InAl5N6 (P3m1), neutral N vacancy (site 1 of 6), 48-atom cell by HSE06 (remark: doubtful) → calculated largest eigenvalue gap in the neighborhood of the Fermi level 2.123 eV, net spin magnetization integrated over the cell 1 Bohr magnetons
monoclinic Mg₂VI₆ (C2/m), two-dimensional crystal, 1 monolayer by r2SCAN+D3(BJ) → magnetic moment per atom 0.33 μB/atom
TlSe-type InGaSe₂, neutral interstitial helium (Heᵢ), 32-atom cell, μi = μi(pure element) by PBEsol → energy of formation 0.90 eV
hexagonal VCo₆Ge₆(101̄1) surface (P6/mmm), thickness t = 3.7 Å by r2SCAN (remark: doubtful: it includes the strain energy of another functional's geometry) → E_surf 1.32 J m-2
BaSrMgAs2 (Cmc21), (100) surface, 9.0 Å film by HISS+SOC → ionization energy 3.83 eV
tetragonal Cr₂Rh₃ (I4/mmm), neutral interstitial helium (Heᵢ), supercell of 25 atoms, under chromium-rich conditions by MS-PBEl (remark: doubtful: it includes the strain energy of another functional's geometry) → energy of formation 4.66 eV
SrSeO3 (Pnma), (100) surface, 12.5 Å film by r2SCAN → E_surf 0.33 J m-2
monoclinic ZrTiTe₄ (P2/m), antimony substituting for zirconium (Sb_Zr), 1 of 4 replaced by r2SCAN+rVV10+SOC → density of states within about 0.4 eV of the Fermi energy 0.317 states/eV per atom
trigonal Hg₂Zn₄SeTe₅ (P3m1), neutral tellurium vacancy (V_Te) (site 1 of 5), 36-atom cell, μi = μi(pure element) by r2SCAN+D3(BJ) → energy of formation 3.24 eV
Ta2MnFe7Cd2 (Pm) by MACE-MPA-0 (machine-learned potential) → isotropic aggregate VS 2.700 km/s, elastic-constant Debye temperature TD 376.6 K
orthorhombic Pd₆NiAl₂ (Fmmm) by HSE06 (remark: doubtful: it includes the strain energy of another functional's geometry) → formation enthalpy -0.69 eV/atom
1T-niobium diselenide (P3̄m1), nickel substituting for niobium (Ni_Nb), 25% Ni doping by HSE06 → density of states within about 0.4 eV of the Fermi energy 0.469 states/eV per atom
tetragonal Sc₂Rh₅AlB₂ (P4/mbm), neutral scandium vacancy (V_Sc), 40-atom cell, μi = μi(pure element) by HSE06 (remark: doubtful: it includes the strain energy of another functional's geometry) → energy of formation 4.43 eV
orthorhombic CsRb₃Tl₂Cl₁₀ (Pmm2) by PBEsol → electron effective mass m* 0.56 mₑ
NiSnSb (R-3m), Bi substituting for Sb, 1 in 8 by SOGGA → density of states within about 0.4 eV of the Fermi energy 0.505 states/eV per atom
trigonal VWTaC₃ (P3m1) by r2SCAN → a-axis lattice constant 3.069 Å, lattice constant c 7.484 Å